Simulation summary

At the r²SCAN level, a neutral Ni vacancy in Zr2CoNi6 in C2/m shows a total magnetic moment change ΔM upon vacancy formation of -0.39 μB.

At the r²SCAN level, MnFeGa2 in P4/mmm shows a formation energy per atom of -0.2 eV atom⁻¹.

At the HSEsol level, Pb7Ga16SnTe16Se16 in C2 shows a mean atomic volume of 29 A^3/atom.

According to r2SCAN+rVV10, ScGa2 in Cmmm (remark: with most of the surface rearranged) has a crystal elongation from the Wulff construction of 1.03, a Wulff shape flatness of 1.16, an area fraction of the dominant facet family in the Wulff shape of 21 %, a mean surface energy of the equilibrium morphology of 1.37 J/m², a formation energy E_f of 5 nm NPs of -0.404 eV atom⁻¹ and an equilibrium morphology sphericity of 0.95.

According to HSE, Sr3In(BO3)3 in R-3 has a formation energy per atom of -2.7 eV atom⁻¹.

At the r2SCAN+rVV10 level, Y5Al3C4 in P4/mbm shows a compression modulus of 110 GPa.

At the r²SCAN level, the beta1-Ni3Si(111) surface (non-spin-polarized) shows a vacuum work function of 5.1 eV.

At the r2SCAN+rVV10 level, La6BiS4 in Cmcm shows a mass density of 6.26 g/cm³, a formation energy ΔE_cp relative to the most competing phases of 45 meV per atom, a cohesion energy of 5.66 eV atom⁻¹ and a total density of states (TDOS) at E_F of 0.67 per eV per atom.